{"formula": "bare (110)-oriented molybdenum surface", "case": "surface Mo atom (bonded to 10 Mo, and to Al of the adsorbate; level with the adsorbate-free surface's top heavy atom; one of 3 alike) beside reacted AlHMe2 (split into CH3Al (on Mo), H (on Mo) and CH3 (on Mo)), coverage 0.89 per nm²", "xc": "r²SCAN+rVV10", "remark": "other products may be lower", "min. Mo-Mo bond distance [Å]": 2.65, "largest bonded Mo–Mo distance [Å]": 3.22, "Mo(surface)-Al(adsorbate) bond distance [Å]": 2.64}